DFT results

Ag3PSe4 (Pmn21) was studied in PET-MAD-S 1.6 (machine-learned potential), where its average volume per atom equals 24.3 Å^3/atom.

hexagonal Pd3Pt (P-6m2, no. 187) was studied in r²SCAN, where its average volume per atom equals 15.0 Å^3/atom.